{"compound": "Co3PtAl4", "space_group": "P4/mmm, tetragonal", "system": "Si incorporated on the Al sublattice (SiAl), 1 in 16", "method": "r²SCAN+SOC", "remark": "doubtful: it includes the strain energy of another functional's geometry", "substitution energy [eV]": 0.59}
{"compound": "Ti2AlN", "space_group": "P63/mmc", "system": "Li substituting for Ti, 1 in 16", "method": "PET-OMat-S (machine-learned potential)", "substitution energy [eV]": 1.87}
{"compound": "Mg4La2RhAg", "space_group": "Amm2, orthorhombic", "system": "K incorporated on the La sublattice (KLa) (13-fold site), 1 in 8", "method": "DFT-PBEsol", "substitution energy [eV]": 1.39}
{"compound": "Cd3SSeTe", "space_group": "Cc, monoclinic", "system": "Br incorporated on the Te sublattice (BrTe), 1 in 6", "method": "DFT-HSE06", "remark": "doubtful: it includes the strain energy of another functional's geometry", "substitution energy [eV]": 0.56}
{"compound": "In4AlN2As3", "space_group": "Cm, monoclinic", "system": "Si incorporated on the In sublattice (SiIn) (next to 4 As), 1 in 12", "method": "vdW-DF-cx", "remark": "doubtful: it includes the strain energy of another functional's geometry", "substitution energy [eV]": -0.32}
{"compound": "InGa6As7", "space_group": "Cm, monoclinic", "system": "P incorporated on the As sublattice (PAs) (site 5 of 7), 1 in 21", "method": "optB86b-vdW", "remark": "doubtful: it includes the strain energy of another functional's geometry", "substitution energy [eV]": -0.10}
{"compound": "CsCl-type PdIn", "system": "Sc incorporated on the In sublattice (ScIn), 1 in 16", "method": "DFT-PBEsol", "substitution energy [eV]": -1.29}
{"compound": "SrP", "space_group": "P-62m, hexagonal", "system": "Se incorporated on the P sublattice (SeP) (site 1 of 2), 1 in 18", "method": "MACE-MPA-0 (machine-learned potential)", "substitution energy [eV]": -0.56}
{"compound": "LiLa2FeO6", "space_group": "R-3", "system": "Ti substituting for Fe, 1 in 4", "method": "DFT-HSE06", "remark": "not the ground state; doubtful: it includes the strain energy of another functional's geometry", "substitution energy [eV]": -4.12}
{"compound": "L12 PtNi3", "space_group": "Pm-3m, cubic", "system": "Re incorporated on the Pt sublattice (RePt), 1 in 8", "method": "DFT-PBEsol", "substitution energy [eV]": 0.32}
{"compound": "Ba4RhO6", "space_group": "I4/mmm, tetragonal", "system": "Sr incorporated on the Ba sublattice (SrBa) (6-fold site), 1 in 12", "method": "DFT-HSE06", "substitution energy [eV]": -0.14}
{"compound": "ordered ZnS0.5Se0.25Te0.25", "space_group": "Pm, monoclinic", "system": "Cl incorporated on the S sublattice (ClS) (site 1 of 2), under -2.4% of biaxial strain in the (001) plane ({10-10} on the underlying hexagonal axes), 1 in 8", "method": "DFT-HSE06", "remark": "doubtful: it includes the strain energy of another functional's geometry", "substitution energy [eV]": 1.67}
{"compound": "V5S8", "space_group": "C2/m", "system": "Au substituting for V (site 1 of 3), 1 in 10", "method": "MACE-MPA-0 (machine-learned potential)", "substitution energy [eV]": 2.77}
{"compound": "skippenite (Bi2Se2Te)", "system": "O incorporated on the Se sublattice (OSe), 1 in 14", "method": "HSE06+D3(BJ)", "substitution energy [eV]": -0.39}
{"compound": "C11b Cr2Al", "space_group": "I4/mmm", "system": "Ir substituting for Al, 1 in 9", "method": "DFT (LDA)", "remark": "doubtful: it includes the strain energy of another functional's geometry", "substitution energy [eV]": 0.41}
{"compound": "Au2In", "space_group": "Cmc21", "system": "Cd substituting for In, 1 in 12", "method": "DFT-r2SCAN", "remark": "doubtful", "substitution energy [eV]": 0.10}